First-principles data

Task: estimate the DFT (r2SCAN) result for Cu<sub>2</sub>GeSe<sub>2</sub>S (#36).
Answer: electron effective mass 0.10 electron masses